We ran PET-MAD-S 1.6 (machine-learned potential) on trigonal Mg2PbF6 (#162) and found that its lowest optical phonon at the zone centre (negative if imaginary) is 94.73 cm⁻¹. When Hf2Mg2C (R-3m) is calculated with HSE06 hybrid DFT, the calculated band gap is 0.00 eV. We ran r2SCAN meta-GGA on CsCoS2 (Immm) (-2.25% biaxial strain in the (100) plane, other dimensions held) and found that its density of states within about 0.2 eV of the Fermi level is 0.389 states/eV per atom, its spin polarisation near the Fermi level is 54.26 %, its largest spin moment on one atom is 2.444 μB, its energy relative to the unstrained cell is 3.730 meV/atom and its mean in-plane stress, positive in tension is -0.905 GPa. When Hf6CrSn2 (P-62m) (+1.2% biaxial strain in the (10-10) plane) is calculated with r2SCAN meta-GGA, the density of states within about 0.2 eV of the Fermi level is 0.755 states/eV per atom, the energy relative to the unstrained cell is -0.200 meV/atom and the mean in-plane stress, positive in tension is 1.039 GPa. When tetragonal SnGe7 (#115) is calculated with HSE06 hybrid DFT (remark: doubtful: it includes the strain energy of another functional's geometry), the formation energy is 0.03 eV per atom. We ran PET-OMat-S (machine-learned potential) on CrPd12Zn3 (P4/mmm) and found that its shear modulus (Hill average) is 37.19 GPa, its Young's modulus (Hill average) is 102.0 GPa, its elastic constant C11 is 154.0 GPa, its elastic constant C12 is 121.4 GPa, its elastic constant C13 is 122.5 GPa and its elastic constant C33 is 150.8 GPa. When orthorhombic PbSnSe2 (#38) (+1% uniaxial deformation along [010]) is calculated with r2SCAN+rVV10, the lattice constant a is 4.300 Å, the lattice constant b is 4.313 Å, the lattice constant c is 11.91 Å, the density is 7.277 g/cm³, the mean distance to the nearest neighbour is 2.761 Å and the shortest distance from Pb to its first shell of neighbours is 2.862 Å. When tetragonal TaRu4Al3 (#123) is calculated with DFT (PBEsol), the density of states within about 0.2 eV of the Fermi level is 0.532 states/eV per atom, the shear modulus (Hill average) is 122.1 GPa, the Young's modulus (Hill average) is 312.8 GPa, the elastic constant C11 is 409.2 GPa, the elastic constant C12 is 145.1 GPa and the elastic constant C13 is 158.0 GPa.